Computed values

NEVPT2 predicts that chalcopyrite MgSiP2 in No. 122 has a ligand-field excitation energy to the ⁴T_1(F) state of cobalt(II) of 0.92 eV and a ⁴T1(P) crystal-field transition energy of divalent cobalt of 2.42 eV. NEVPT2 predicts that HgZn2S3 in No. 44 has a ligand-field excitation energy to the ⁴T_1(F) state of cobalt(II) of 0.817 eV and a ⁴T1(P) crystal-field transition energy of divalent cobalt of 2.34 eV. NEVPT2 gives zinc blende ZnS in No. 216 a ligand-field excitation energy to the ⁴T_1(F) state of cobalt(II) of 0.856 eV and a ⁴T1(P) crystal-field transition energy of divalent cobalt of 2.37 eV. NEVPT2 predicts that MgZnS2 in No. 115 (ion: Co2+, site: Mg) has a ligand-field excitation energy to the ⁴T_1(F) state of cobalt(II) of 0.812 eV and a ⁴T1(P) crystal-field transition energy of divalent cobalt of 2.35 eV. NEVPT2 gives Zn3BeO4 in No. 121 a ligand-field excitation energy to the ⁴T_1(F) state of cobalt(II) of 0.892 eV and a ⁴T1(P) crystal-field transition energy of divalent cobalt of 2.44 eV. NEVPT2 gives KMgP in No. 129 a ligand-field excitation energy to the ⁴T_1(F) state of cobalt(II) of 0.583 eV and a ⁴T1(P) crystal-field transition energy of divalent cobalt of 2.16 eV. NEVPT2 predicts that Mg2ZnTe3 in No. 9 has a ligand-field excitation energy to the ⁴T_1(F) state of cobalt(II) of 0.683 eV and a ⁴T1(P) crystal-field transition energy of divalent cobalt of 2.27 eV.